Computed values

Crystal & Space group & Case & Method & Remark & Result \\
\hline
tungsten carbide & No. 187 & F randomly substituted for C, 11.8 per 100 lattice sites, or 24% of the C sites, atoms at rest, averaged over directions & LDA + Kubo-Greenwood on PBEsol geometries & many defects may have changed form on relaxing & electrical resistivity in the T → 0 limit 254 μΩ cm; concentration-normalised residual resistivity of the defects 22 μΩ cm per % of sites \\
copper dialuminide & No. 140 & Ta randomly substituted for Al, 2.9 per 100 lattice sites, or 4% of the Al sites, atoms at rest, averaged over directions & r2SCAN + Kubo-Greenwood on PBEsol geometries & - & electrical resistivity in the T → 0 limit 40.3 μΩ cm; concentration-normalised residual resistivity of the defects 14 μΩ cm per % of sites \\
copper & No. 225 & Mo randomly substituted for Cu, 5.8 per 100 lattice sites, begun with parallel moments, atoms at rest, averaged over directions, two spin channels in parallel & LDA + Kubo-Greenwood on PBEsol geometries & spin mixing could raise it; relaxed without spin & electrical resistivity in the T → 0 limit 89.5 μΩ cm; concentration-normalised residual resistivity of the defects 16 μΩ cm per % of sites \\
Ru & P63/mmc & randomly placed Co atoms on Ru sites, 12.0 per 100 lattice sites, begun with parallel moments, atoms at rest, averaged over directions, two spin channels in parallel & LDA + Kubo-Greenwood on PBEsol geometries & spin mixing could raise it; functionals differ widely on it & electrical resistivity in the T → 0 limit 10.5 μΩ cm; concentration-normalised residual resistivity of the defects 0.88 μΩ cm per % of sites \\
cobalt & No. 194 & random distribution of interstitial oxygen, 3.1 per 100 lattice sites, begun with parallel moments, atoms at rest, averaged over directions, two spin channels in parallel & PBEsol + Kubo-Greenwood & not checked against measurements; spin mixing could raise it; functionals differ widely on it & electrical resistivity in the T → 0 limit 37.6 μΩ cm; concentration-normalised residual resistivity of the defects 12 μΩ cm per % of sites \\
zirconium disilicide & No. 63 & antisite mixing between the sublattices, long-range order parameter 0.76, where 1 is ordered and 0 random, atoms at rest, averaged over directions & LDA + Kubo-Greenwood on PBEsol geometries & not checked against measurements; the lattice partly rebuilt itself on relaxing & electrical resistivity in the T → 0 limit 196 μΩ cm \\
scandium trialuminide & No. 221 & Zr randomly substituted for Sc, 2.9 per 100 lattice sites, or 12% of the Sc sites, atoms at rest, averaged over directions & PBEsol + Kubo-Greenwood & over 15% unsure, as the sampled cells differ; the extrapolation to zero broadening is over 20% unsure & electrical resistivity in the T → 0 limit 4.4 μΩ cm; concentration-normalised residual resistivity of the defects 1.5 μΩ cm per % of sites \\
Zr4Al3 & P6/mmm & randomly placed Zr vacancies, 6.2 per 100 lattice sites, or 11% of the Zr sites, begun with parallel moments, atoms at rest, averaged over directions, two spin channels in parallel & LDA + Kubo-Greenwood on PBEsol geometries & spin mixing could raise it; many defects may have changed form on relaxing; relaxed without spin & electrical resistivity in the T → 0 limit 120 μΩ cm; concentration-normalised residual resistivity of the defects 19 μΩ cm per % of sites \\
rhodium & No. 225 & Ar randomly substituted for Rh, 5.8 per 100 lattice sites, atoms at rest, averaged over directions & r2SCAN + Kubo-Greenwood on PBEsol geometries & - & electrical resistivity in the T → 0 limit 22.9 μΩ cm; concentration-normalised residual resistivity of the defects 4.0 μΩ cm per % of sites \\
nickel monosilicide & No. 62 & Hf randomly substituted for Si, 3.1 per 100 lattice sites, or 6% of the Si sites, atoms at rest, averaged over directions & r2SCAN + Kubo-Greenwood on PBEsol geometries & over 15% unsure, as the sampled cells differ; many defects may have changed form on relaxing & electrical resistivity in the T → 0 limit 63.6 μΩ cm; concentration-normalised residual resistivity of the defects 20 μΩ cm per % of sites \\
trinickel aluminide & No. 221 & randomly located aluminum vacancy defects (V_Al), 5.8 per 100 lattice sites, or 23% of the Al sites, begun with parallel moments, atoms at rest, averaged over directions, two spin channels in parallel & r2SCAN + Kubo-Greenwood on PBEsol geometries & spin mixing could raise it; spin-orbit coupling, which is left out, would probably raise it; any ferromagnetism of this host is weak, and may not be real; this functional tends to overestimate metals' moments & electrical resistivity in the T → 0 limit 29.4 μΩ cm; concentration-normalised residual resistivity of the defects 5.1 μΩ cm per % of sites \\
cobalt disilicide & No. 225 & Rh randomly substituted for Co, 2.9 per 100 lattice sites, or 9% of the Co sites, atoms at rest, averaged over directions & PBEsol + Kubo-Greenwood & the extrapolation to zero broadening is over 20% unsure & electrical resistivity in the T → 0 limit 8.2 μΩ cm; concentration-normalised residual resistivity of the defects 2.8 μΩ cm per % of sites \\